Simulation summary

[PBEsol ΔSCF on HSE06 geometries] orthorhombic Hf0.5Zr0.5O2(100) slab supported on non-crystalline SiO2, O atom (bonded to 2 Zr at 2.04 to 2.17 Å and 1 Hf at 2.15 Å; 2.4 Å from the defect's centre; 1.9 Å into the orthorhombic Hf0.5Zr0.5O2 from the interface) at interstitial H (charge -1; 0.4 Å into the amorphous SiO2 from the interface) in a stack (remark: atoms' shifts narrowly missed their lab check; one small model of the interface; the alloy is an ordered stand-in): core-level O 1s binding-energy shift (relative to the same atom without the defect) = -0.27 eV, initial-state part of the O 1s shift (relative to the same atom without the defect) = -0.24 eV, final-state (screening) part of the O 1s shift (relative to the same atom without the defect) = -0.03 eV
[optB88-vdW//rev-vdW-DF2] Ir(CO)3(a) + AlH3Cl(a) → IrH(CO)3(a) + AlH2Cl(a) on an Ir(111) surface (remark: this method puts whole depositions too far uphill; a bond is so stretched that an adsorbate may be little more than its pieces): reaction energy (each species adsorbed separately) = 0.18 eV
[scalar-relativistic PBE0] two-atom system of uncharged Li and Ta in free space, lowest electronic state found, relative to the separate atoms (remark: not checked against measurements): interaction energy (0.4 Å apart) = 687.9 eV, interaction energy (0.45 Å apart) = 493.5 eV, interaction energy (0.5 Å apart) = 360.6 eV, interaction energy (0.6 Å apart) = 203.3 eV
[HSE06 + Boltzmann transport with a constant mean free path] hexagonal hafnium copper germanide Hf3Cu4Ge2 in No. 189, r2SCAN structure (remark: the same calculation in r2SCAN missed its lab check): ordinary weak-field Hall coefficient at 295 K (negative if electron-like) (field along a) = -7.51 ×10⁻¹⁰ m³/C, ordinary weak-field Hall coefficient at 295 K (negative if electron-like) (field along c) = 0.382 ×10⁻¹⁰ m³/C, ordinary weak-field Hall coefficient at 295 K (negative if electron-like) (averaged over directions) = -4.88 ×10⁻¹⁰ m³/C